{"formula": "intermetallic NbW₆Mo₅", "sg": "Immm, #71", "xc": "r²SCAN", "mean interband ε2 from 800 to 2500 nm": 29}
{"formula": "Ti3Pd4Al2", "sg": "C2/m", "xc": "r²SCAN", "largest spin moment within a sphere [μB]": 0.68}
{"formula": "yttrium palladium platinum silicide Y₂Pd₂Pt₄Si", "sg": "I4/mmm, #139", "xc": "r²SCAN", "formation energy [eV/atom]": -1.03}
{"formula": "BiMgCrO5", "sg": "P21/c", "xc": "r2SCAN+U", "elastic constant (C11) [GPa]": 114, "elastic constant (C12) [GPa]": 41.0, "elastic constant (C13) [GPa]": 36.8, "elastic constant (C22) [GPa]": 157, "elastic constant (C23) [GPa]": 55.7, "elastic constant (C33) [GPa]": 116}
{"formula": "Hf3Ru2Pt", "sg": "P4/mmm", "xc": "r²SCAN", "mean Bader charge (Hf) [e]": 1.63, "mean Bader charge (Ru) [e]": -1.59, "mean Bader charge (Pt) [e]": -1.70}
{"formula": "Ba4Sb2O", "sg": "I4mm", "xc": "r2SCAN+rVV10", "mean electron effective mass [m_e]": 0.26}
{"formula": "zirconium copper germanide Zr₅CuGe₃", "sg": "P6₃/mcm, #193", "xc": "r²SCAN", "field gradient Vzz (Cu) [×10²¹ V/m²]": -1.53, "field gradient's asymmetry (Cu)": 0.00, "quadrupole coupling size (Cu) [MHz]": 8.12, "highest NQR line (Cu) [MHz]": 4.06, "field gradient Vzz (Ge) [×10²¹ V/m²]": 5.01, "field gradient's asymmetry (Ge)": 0.72}
{"formula": "intermetallic TiTa₂W", "sg": "P4/mmm, #123", "xc": "r²SCAN", "bulk modulus [GPa]": 198}